First-principles data

Calculations on an O vacancy near the interface of Hf$_{0.5}$Zr$_{0.5}$O$_2$/SiO$_2$ on Si(001) (0.1 Å into the amorphous Hf0.5Zr0.5O2 from interface 2, the first interface of SiO2 with Hf0.5Zr0.5O2, at a site bonded to 1 Si + 2 Zr) with HSE (remark: one site in one model; the defect moves or rebonds away from this site) yield a total spin magnetic moment (q = +2) of 0.00 Bohr magnetons and a shortest distance between neighbouring atoms across the vacancy, Si-Zr, charge state +2 of 3.35 Å. Calculations on a free-standing 0.87 nm thick (111) film of TiSi2 [Fddd] (with a the shortest axis and c the longest, 14 atomic layers, both faces Si-terminated and cut 0.28 Å above the next Si layer, with 4.4 H atoms/nm² adsorbed in an ordered layer on the top face) with r²SCAN (remark: this method missed its lab check on elements' work functions) yield a WF (avg. of top and bottom faces) of 4.82 eV. With HSE, we obtain for the magnesium-carbon pair (MgHf–CO) in ordered Hf$_{0.5}$Zr$_{0.5}$O$_2$ [Pc, No. 7] (polar orthorhombic phase, Hf and Zr in alternate (001) planes, charge +1, spin 1/2, on the O site with 2 Hf and 1 Zr at a mean 2.11 Å, about C1 symmetry, nucleus: O with 1 Mg at 2.03 Å, 2 Zr at 2.15 to 2.17 Å and 1 Hf at 2.22 Å, 3.22 Å from the atom with the most spin) (remark: this charge is never the stable one) a ¹⁷O isotropic hyperfine coupling constant of -8.32 MHz, a ¹⁷O anisotropic hfi parameter (A∥ − a)/2 of -2.08 MHz, a ¹⁷O quadrupole coupling constant of 1.36 MHz, an electric field gradient asymmetry parameter of 0.32, a Voronoi spin population of the atom of 0.019 electrons and a s-projected spin magnetization within the atom's PAW sphere of 0.001 electrons. Calculations on Li/Al co-doped zinc-blende ZnO (8.33% Li and 8.33% Al, as fractions of cation sites) (relaxed lattice parameters and positions (zero stress), one Zn$_{40}$Li$_4$Al$_4$O$_{48}$ SQS, no configurational averaging) with HSE06 on r²SCAN+rVV10 geometries (remark: not checked against measurements) yield a valence band edge relative to the wurtzite VBM, with levels aligned at the anions of -0.15 eV and a conduction band minimum relative to that of the wurtzite phase, anion-aligned of -0.11 eV. With HSE06 on r²SCAN geometries, we obtain for an O atom (bonded to 1 In and 3 Zn at 1.94 to 2.13 Å) in amorphous ternary oxide containing indium and zinc in a mole ratio of 1 to 5 (defect-free quenched configuration #4) (remark: such values missed their lab check; a learned potential made the glass) an oxygen-17 quadrupolar coupling C_Q of 1.79 MHz. Calculations on the etch reaction PbF2(s) + 2 PMe3(g) → PbF2(PMe3)2(g) of bulk PbF2 [Fm-3m] with ωB97M-V//r²SCAN+rVV10 (remark: only r2SCAN+rVV10 has a lab check's verdict) yield a ΔE$_{rxn}$ per atom removed (overall reaction) of 1.07 eV. With r²SCAN, we obtain for an In atom (neighbours O at 2.04, 2.09, 2.13, 2.14 and 2.18 Å; nearest metal Ga at 2.94 Å; 4.82 Å from the defect) at an O vacancy holding one H (charge 0; as H on metal; the missing O was bonded to 2 In and 1 Ga; nearest metals Ga at 2.0 Å, In at 2.0 Å, In at 2.1 Å, In at 3.7 Å and Ga at 3.7 Å) in amorphous ternary oxide containing indium and gallium in a mole ratio of 1 to 1 (remark: a learned potential made the glass; it may ionize in a larger cell; this form is never the stable one in HSE06) a s-projected atomic spin population (PAW sphere) of 0.004 electrons, a p-orbital spin population in the atom's PAW sphere of 0.001 electrons and a d-orbital spin population in the atom's PAW sphere of 0.000 electrons. With rev-vdW-DF2, we obtain for O at a subsurface interstitial site of Ru(10$\bar{1}$1) (adsorbate density 15.1 O nm⁻² (10/cell), lowest-energy subsurface position of the weakest-bound atom for depths down to 2.15 Å, remaining adsorbates on the surface) a lowest of the three vibrational frequencies of O (host atoms fixed) of 550 1/cm, a middle of the three vibrational frequencies of O (host atoms fixed) of 581 1/cm and a highest of the three vibrational frequencies of O (host atoms fixed) of 676 1/cm. With HSE, we obtain for hafnium substituting for zinc (HfZn) in ordered Mg$_{0.125}$Zn$_{0.875}$Se [F$\bar{4}$3m, No. 216] (ordered alloy, 4-fold Se-coordinated 4b site, mean host bond length 2.47 Å, pure-element chemical potentials) (remark: a lower state may be missing; a hybrid suits this metal reservoir poorly; not checked against measurements) a formation energy (E$_F$ = E$_g$/2) of 0.11 eV, a q minimizing the formation energy E$_f$(q) at E$_F$ = E$_g$/2 above the VBM of 2 e, a formation energy in the +2 charge state with the Fermi level at the valence band maximum of -2.38 eV and a formation energy in the +1 charge state with the Fermi level at the valence band maximum of -0.67 eV. Calculations on Cl-atom loss on electron ionization of gaseous HfCl$_4$(C$_2$H$_4$) (products: HfCl$_3$(C$_2$H$_4$)⁺ + Cl + 2 e⁻) with CCSD(T)//ωB97X-D3(BJ) (remark: not checked against measurements) yield a thermochemical onset at 0 K of 11.26 eV. With ωB97X-D3(BJ), we obtain for gas-phase oxidative addition of PH$_3$ at Rh(C$_2$H$_4$)$_2$(acac) to form RhH(C$_2$H$_4$)$_2$(acac)(PH$_2$) (acac: acetylacetonate) an entropy of reaction at 298 K and 1 bar of -137.3 J/(mol K) and a reaction zero-point energy change ΔE$_{ZPE}$ of 5.5 kJ mol⁻¹. Calculations on zinc substituting for yttrium (ZnY) in bixbyite Y$_2$O$_3$ (charge -2, spin 1/2, on the Y site with 6 O at a mean 2.28 Å, about C1 symmetry, nucleus: Zn with 3 O at 2.00 to 2.07 Å, part of the defect and with the most spin) with r²SCAN on HSE06 geometries (remark: this charge is never the stable one; the isotropic part lacks core polarization) yield an a$_{iso}$(⁶⁷Zn) of 326 MHz and a ⁶⁷Zn dipolar hyperfine coupling T (A∥ = a$_{iso}$ + 2T) of 12.3 MHz. Calculations on polar o-ZrO$_2$ co-doped on the cation sublattice with Y (6.25%) and W (3.12%) (relaxed lattice parameters and positions (zero stress), one Zr$_{29}$Y$_2$WO$_{64}$ SQS, no configurational averaging) with HSE (remark: not checked against measurements) yield a K$_{VRH}$ of 189 GPa and an isotropic aggregate shear modulus, (G$_V$ + G$_R$)/2 of 102 GPa. With HSE, we obtain for N_O point defect close to the interface of amorphous Al$_2$O$_3$ on amorphous InGa$_3$Zn$_2$O$_8$ (interface 1, depth 1.8 Å into a-Al$_2$O$_3$, CN(Al) = 2, CN(Ga) = 1) (remark: one site in one model) a total spin magnetic moment (q = +3) of 0.00 Bohr magnetons, a d$_{min}$ of the N atom (bond to O, q = +3) of 1.206 Å and an IAO charge of the N atom, charge state +3 of -0.08 e. With HSE06 on r²SCAN geometries, we obtain for an O atom (bonded to 4 In at 2.10 to 2.18 Å) in a-In$_2$O$_3$ (defect-free quenched configuration #6) (remark: such values missed their lab check; a learned potential made the glass) an oxygen-17 quadrupolar coupling C_Q of 2.27 MHz. With LAK with a full core hole on r²SCAN geometries, we obtain for an O atom (neighbours Zn at 1.98 Å (which has 5 O), Zn at 1.99 Å (4 O), Zn at 2.04 Å (4 O), In at 2.05 Å (5 O)) in amorphous InGaZnO$_4$ with a low mass density of 5.53 g cm⁻³ (pristine structure from quench run 8, 1 eV line broadening, absolute energy scale set by the measured peak of ZnO) (remark: not checked against measurements; a learned potential made the glass) an oxygen K-edge photoabsorption cross section at peak 1 of 4 of 0.89 Mb, an O K-edge absorption cross section at the 2nd of 4 peaks of 0.87 Mb, an oxygen K-edge X-ray absorption cross section at peak 3 of 4 of 1.00 Mb and a photoabsorption cross-section σ at O K-edge peak 4 of 4 of 0.35 Mb.